First-principles data

crystal & case & functional & Hirshfeld atomic charge q(Hf) in the product [e] & Hirshfeld charge q(Si) at the product's reaction site [e] \\
\hline
gas-phase reaction Hf(N(CH3)2)3Cp + cyclo[CH2SiH2CH2SiH2] → Hf(CH2SiH2CH2SiH2(cyclo[CHCHCHCHCH]))(N(CH3)2)3 & second reactant: a molecular model of a carbosilane ring of two Si; surface modeled: a low-k organosilicate & ωB97X-D3(BJ) & 0.68 & 0.33 \\